DFT results

Compound & Space group & Case & Method & Remark & Result \\
\hline
hexagonal La2O3 & P-3m1 & Si on La's site next to Si on La's site, charge 0, C1 but nearly Cs symmetry, local vibrational mode: the 4th highest of 6 & r²SCAN & its lab check passed, but had no case like this & harmonic frequency 775 cm^-1; harmonic frequency with ³⁰Si replacing ²⁸Si at both Si sites of the defect 770 cm^-1 \\
α-cristobalite SiO$_2$(101) with a single-silanol density of 4.9 nm⁻² & - & band of the rock of CH3 bonded to Si (mixed with the antisymmetric Si-C stretch of CH3 bonded to Si; the 2nd highest in wavenumber of 3 such; 2 modes per cell) at the reacting site after the step O-H* + SiMe3(NMe2) → O-SiMe3* + HNMe2, supercell cross-section 1.6 nm² & GGA-PBEsol & such values missed their lab check in r2SCAN+rVV10; the product may have lower forms & intensity-weighted average harmonic wavenumber 745 cm^-1 \\